Computed values

| formula | symmetry | case | functional | result |
|---|---|---|---|---|
| SrIr4B4 | P42/n, #86 | - | r2SCAN | magnetization M 0.00 μB/atom |
| ordered Ge0.125Si0.875 | P-43m, #215 | - | HSE06 | computed smallest direct gap 0.96 eV; density 2.73 g/cm³; formation energy ΔEcp relative to the most competing phases 6 meV atom⁻¹ |
| ordered Sr0.5Ca0.5O2 | C2, #5 | - | HSE06 | computed band gap 5.08 eV |
| SiSe | Cmc21 | - | HSE06, on the structure from r2SCAN+rVV10, of the electrons alone, at long wavelengths | birefringence at the HSE06 level 0.450; n (HSE06) 2.630 |
| stannite-type Cu2MgSnSe4 | - | - | r2SCAN | bulk elastic modulus 59 GPa |
| Mg6Se5S | C2/m, #12 | - | r2SCAN | BTE-calculated LTC along the a axis at 300 K using r2SCAN 5.33 W m-1 K-1; phonon thermal conductivity along b at 300 K from r²SCAN Boltzmann transport calculations 4.13 W m-1 K-1; c-axis lattice thermal conductivity at 300 K from the Boltzmann transport equation with r2SCAN 5.15 W m-1 K-1; phonon MFP at 50% of cumulative κL at 300 K from the Boltzmann transport equation with r2SCAN 42.1 nm; lattice contribution to the thermal conductivity at 300 K (directional average, single isotope per element, r2SCAN + BTE) 4.87 W m-1 K-1; 4ph scattering rate Γ_4ph normalised by the total rate for heat-carrying modes at 300 K (BTE with r2SCAN force constants) 10.5 % |
| LuMoC2 | R-3m, #166 | - | r2SCAN | magnetization M 0.00 μB/atom |
| orthorhombic ZnSiN2 | - | temperature: 300, mass of: Zn, mass: 24.0 | Boltzmann equation in the hybrid HSE06, with Zn's mass set to 24 | ⟨κl⟩ (300 K, BTE, HSE06, one element assigned a different mass) 81.24 W m-1 K-1; largest eigenvalue of the κl tensor at 300 K (Peierls–Boltzmann equation, HSE06, mass of one species rescaled) 88.52 W m-1 K-1; lattice thermal conductivity along the least conductive direction at 300 K (BTE, HSE06, atomic mass of one element changed) 76.11 W m-1 K-1; lattice thermal conductivity anisotropy ratio κ_max/κ_min at 300 K (BTE, HSE06, one element's mass changed) 1.16; average isotopically pure lattice thermal conductivity at 300 K (BTE, HSE06, atomic mass of one element changed) 83.50 W m-1 K-1; mean relative phonon linewidth at 300 K (BTE, HSE06, one element's mass changed) 0.48 % |